{"formula": "monoclinic MoP2", "sg": "C2/m", "xc": "r²SCAN", "closest interatomic contact involving molybdenum [angstrom]": 2.472}